DFT results

Ra3SiO [Pnma], La on Ra's site; a hydrogen-like model (on r2SCAN+rVV10's band mass) (remark: a hydrogen-like estimate); La's donor level below the conduction-band bottom: 0.01 eV; defect's deepest level, from the nearer band edge: 0.01 eV
rhombohedral Ba3SiO [R-3c], La substituting for Ba; a hydrogen-like model (on r2SCAN+rVV10's band mass) (remark: a hydrogen-like estimate); La's donor level below the conduction-band bottom: 0.00 eV; defect's deepest level, from the nearer band edge: 0.00 eV